Simulation summary

Calculations on substitutional Os on the Hf site in monoclinic hafnium dioxide (total spin moment of 2 μB in the 0 charge state and 1 μB in the -1 charge state) with r2SCAN meta-GGA (remark: the host also self-traps holes; from an extrapolated curve; such barriers missed their lab check, and real ones can be far lower) yield a classical hole trapping barrier from configuration-coordinate potential energy curves, defect charge -1 before capture of 1.54 eV.